First-principles data

Calculations on the (11-20) surface of Ru3PtAl4 (space group R-3m) (6.3 Å film) with DFT (r2SCAN) yield a surface energy γ of 2.4 J m-2.
Calculations on SnGe₂(100) (space group I-4m2) (4.2 Å thick hydrogen-passivated film) with HSE12+SOC yield a calculated energy band gap of 2.0 eV.